vapor-phase conversion of ZnCl2 and Al(CH3)3 into Zn(CH3)Cl and Al(CH3)2Cl by exchange of ligands by ωB97X-D3(BJ) -> distance between the Zn and Cl atoms of the reacting bond in the first reactant 2.08 Å, MBO of the reacting Zn–Cl bond in reactant 1 1.10, Hirshfeld charge of Zn in the first reactant 0.56 e, internuclear distance of the reacting Al–C bond in the second reactant 1.96 Å, Al–C Mayer bond order in the second reactant (reacting bond) 1.05, Hirshfeld charge on Al in the second reactant 0.59 e
gas-phase abstraction from ZnCl2 by SiCl3 to form ZnCl and SiCl4 by ωB97X-D3(BJ) -> distance between the Zn and Cl atoms of the reacting bond in the first reactant 2.08 Å, MBO of the reacting Zn–Cl bond in reactant 1 1.10, Hirshfeld charge of Zn in the first reactant 0.56 e
gaseous ZnCl2(NCMe), name: (acetonitrile)dichlorozinc by ωB97X-D3(BJ) -> centre-to-ligand Zn–Cl distance 2.138 Å, r(Zn-N) 2.119 Å, Cl–Zn–Cl angle 148 degrees, θ_Cl-Zn-N 106 degrees
the transition state of the gas-phase silylation ZnCl2 + SiHCl3 → Zn(SiCl3)Cl + HCl, singlet path by ωB97X-D3(BJ) -> length of the breaking Zn–Cl bond 2.50 Å, Mayer bond order of the breaking Zn–Cl bond 0.39, length of the breaking H–Si bond 2.39 Å, Mayer bond order of the breaking H–Si bond 0.13, bond-forming Zn···Si distance 2.91 Å, Zn–Si Mayer bond order (forming bond) 0.16
the reactant complex of the gas-phase ligand exchange MoCl4 + Zn(C2H5)2 → Mo(C2H5)Cl3 + Zn(C2H5)Cl, triplet by ωB97X-D3(BJ) -> Zn–Cl distance (bond formed in the reaction) 2.69 Å, MBO(Zn–Cl) for the bond formed during the reaction 0.15
gaseous [ZnCl(NEt2)]2 by PBE0-D3(BJ) -> central-atom-to-ligand Zn-Cl distance 2.127 Å, central-atom-to-ligand Zn-N distance 2.016 Å, IAO atomic charge at the Zn centre 1.35 e, Q_Bader of the central Zn 1.12 e, central atom–central atom distance 2.738 Å
gaseous ZnCl(OSiH3) by PBE0-D3(BJ) -> central-atom-to-ligand Zn-Cl distance 2.059 Å, central-atom-to-ligand Zn-O distance 1.743 Å, IAO atomic charge at the Zn centre 1.40 e, Q_Bader of the central Zn 1.20 e
gaseous ZnCl(Me-amd)⁺, doublet, cation of: chloro(N,N'-dimethylacetamidinato)zinc by ωB97X-D3(BJ) -> r(Zn-Cl) 2.076 Å, centre-to-ligand Zn–N distance 2.083 Å, minimum Cl-Zn-N angle 148 degrees, maximum Cl–Zn–N valence angle 149 degrees, N–Zn–N angle 63 degrees
gaseous ZnCl(Me-amd), name: chloro(N,N'-dimethylacetamidinato)zinc by ωB97X-D3(BJ) -> r(Zn-Cl) 2.126 Å, shortest centre–ligand Zn–N bond distance 2.006 Å, largest Zn–N separation between centre and ligand 2.011 Å, minimum Cl-Zn-N angle 146 degrees, maximum Cl–Zn–N valence angle 147 degrees, N–Zn–N angle 67 degrees
gaseous ZnCl(OH) by PBE0-D3(BJ) -> central-atom-to-ligand Zn-Cl distance 2.065 Å, central-atom-to-ligand Zn-O distance 1.756 Å, IAO atomic charge at the Zn centre 1.38 e, Q_Bader of the central Zn 1.17 e
first-order saddle point on the gas-phase ligand-exchange pathway from PtCl2(CO)2 + Zn(C2H5)2 to Pt(C2H5)Cl(CO)2 + Zn(C2H5)Cl, on the singlet potential energy surface by ωB97X-D3(BJ) -> bond-forming Zn···Cl distance 2.52 Å, Zn–Cl Mayer bond order (forming bond) 0.31
the gas-phase ligand exchange ZnCl2 + Si2H6 → ZnHCl + SiH3SiH2Cl by ωB97X-D3(BJ) -> distance between the Zn and Cl atoms of the reacting bond in the first reactant 2.08 Å, MBO of the reacting Zn–Cl bond in reactant 1 1.10, Hirshfeld charge of Zn in the first reactant 0.56 e, internuclear distance of the reacting Si–H bond in the second reactant 1.49 Å, Si–H Mayer bond order in the second reactant (reacting bond) 0.95, Hirshfeld charge of the reacting Si atom in the second reactant 0.2 e
gaseous ZnCl(OiPr)⁻, doublet, anion of: chloro(isopropoxo)zinc by ωB97X-D3(BJ) -> r(Zn-Cl) 2.305 Å, r(Zn-O) 1.897 Å, θ_Cl-Zn-O 115 degrees
entrance-channel complex of the gas-phase ZnCl2 + H2O2 → Zn(OOH)Cl + HCl protolysis, 2S+1 = 1 by ωB97X-D3(BJ) -> Zn-Cl bond length (bond that breaks during the reaction) 2.14 Å, Zn-Cl MBO (bond broken on reaction) 0.96, H-O bond length (bond that breaks during the reaction) 0.98 Å, H-O MBO (bond broken on reaction) 0.93, Zn–O distance (bond formed in the reaction) 2.17 Å, MBO(Zn–O) for the bond formed during the reaction 0.28
gaseous ZnCl2(NH3)⁺, doublet, cation of: amminedichlorozinc by ωB97X-D3(BJ) -> centre-to-ligand Zn–Cl distance 2.198 Å, r(Zn-N) 1.977 Å, Cl–Zn–Cl angle 76 degrees, minimum Cl-Zn-N angle 141 degrees, maximum Cl–Zn–N valence angle 142 degrees
gaseous ZnClI⁻, doublet, anion of: chloroiodozinc by ωB97X-D3(BJ) -> r(Zn-Cl) 2.271 Å, r(Zn-I) 2.621 Å, θ_Cl-Zn-I 117 degrees
first-order saddle point on the gas-phase ligand-exchange pathway from MoCl5 + Zn(C2H5)2 to Mo(C2H5)Cl4 + Zn(C2H5)Cl, doublet pathway by ωB97X-D3(BJ) -> bond-forming Zn···Cl distance 2.79 Å, Zn–Cl Mayer bond order (forming bond) 0.10